Computed values

r²SCAN gives PbFCl-type LaSF a specific heat at constant volume at 298 K of 0.362 kJ/(kg K).
r²SCAN predicts that Cu₂SiTe₂Se [#36] has a single-axis rms displacement u_rms (Cu, 0 K) of 0.052 Å, a single-axis rms displacement u_rms (Si, 0 K) of 0.051 Å, a single-axis rms displacement u_rms (Te, 0 K) of 0.039 Å and a single-axis rms displacement u_rms (Se, 0 K) of 0.043 Å.
r²SCAN predicts that Cu₃Sr₂O₅ [#65] (at 300 K) has a phonon frequency at which cumulative κ_lat reaches 50% of the total of 77 cm-1 and a phonon frequency at which cumulative κ_lat reaches 90% of the total of 238 cm-1.
HSE06+SOC gives conduction electrons in Ti₂CaO₅ [#55] a maximum power factor divided by relaxation time at 300 K of 15 ×10¹⁰ W/(m K² s), a maximum power factor divided by relaxation time at 600 K of 25 ×10¹⁰ W/(m K² s) and a maximum power factor divided by relaxation time at 900 K of 29 ×10¹⁰ W/(m K² s).
HSE06+SOC gives hole-type charge carriers in AlInO₃ [#148] a Seebeck coefficient at 600 K and a carrier concentration of 1e+18 cm⁻³ of 839 μV/K, a Seebeck coefficient at 600 K and a carrier concentration of 1e+19 cm⁻³ of 641 μV/K, a Seebeck coefficient at 600 K and a carrier concentration of 1e+20 cm⁻³ of 443 μV/K and a Seebeck coefficient at 600 K and a carrier concentration of 1e+21 cm⁻³ of 250 μV/K.
r2SCAN+rVV10 gives BiTlSe₂ [#166] (at 300 K) a third- to second-order force ratio F_3/F_2 in percent at classical thermal displacements of 24, a 100 × τ_4ph⁻¹/τ_total⁻¹ for heat-carrying modes of 14 and a percentage contribution of tunneling to thermal conductivity of 13.
r2SCAN+rVV10 gives Ca₅BaTe₆ [#12] (at 300 K) a κ_L along a in a single 100 nm grain of 2.7 W/(m K), a phonon thermal conductivity in the b direction inside one 100 nm grain of 2.2 W/(m K) and a grain-interior phonon thermal conductivity parallel to c at 100 nm grain size of 2.8 W/(m K).
r²SCAN predicts that CaSi₇N₁₀ [#7] has a maximum thickness-shear-mode (TSM) coupling coefficient k² of 10.5 %, a maximum e_31,f of 2.46 C m⁻² and a largest energy harvesting figure of merit e_31,f²/ε of 32.2 GPa.
r²SCAN gives yavapaiite-type BaGeP₂O₈ [#12] an average self-force constant of Ba of 87 N/m, an average self-force constant of Ge of 456 N/m, an average self-force constant of P of 1026 N/m and an average self-force constant of O of 364 N/m.
r2SCAN+rVV10 gives ScCl₃ [#148] (at 600 K) a third- to second-order force ratio F_3/F_2 in percent at classical thermal displacements of 27, a 100 × τ_4ph⁻¹/τ_total⁻¹ for heat-carrying modes of 27 and a percentage contribution of tunneling to thermal conductivity of 19.
HSE06 gives SnAg₂BaTeSe₃ [#1] an electronic part of the relative permittivity (ε_el) of 7.15, a n of 2.67, a double refraction of 0.301, an optical reflectivity at photon energies below E_g of 0.208 and an optical polarizability of 37.4 Å³ per formula unit.
r2SCAN+U and HSE06 gives TaCoCa₂O₆ [#11] a static relative permittivity of 53.
HSE06 predicts that YCl₃ [#12] has an electronic part of the relative permittivity (ε_el) of 2.76, a n of 1.66, a double refraction of 0.072, an optical reflectivity at photon energies below E_g of 0.062 and an optical polarizability of 10.6 Å³ per formula unit.
r²SCAN predicts that Ca₄SbAsO [#107] has a formation energy relative to the convex hull of 1 meV atom⁻¹, a cohesive energy of 4.28 eV per atom, a ρ of 3.64 g/cc and a ΔH_f (incl. SOC) of -1.906 eV per atom.
HSE06 gives the In(3d5/2) photoemission peak of InS [#139] an E_B referred to the valence-band maximum (VBM) of 441.63 eV.
r²SCAN gives Tm₂O₂CN₂ [#164] a static relative permittivity of 11.